Task: estimate the PBE result for the (010) surface of Ga3AlAs2Bi2 in Cm (6.5 Å film).
Answer: ionization potential 4.64 eV

Q: What does MACE-MPA-0 (machine-learned potential) give for HfTaNbC3 in No. 107?
A: The shear modulus (Hill average) is 212.7 GPa, the Young's modulus (Hill average) is 523.3 GPa, the elastic constant C11 is 601.6 GPa, the elastic constant C12 is 225.1 GPa, the elastic constant C13 is 145.6 GPa and the elastic constant C33 is 673.7 GPa.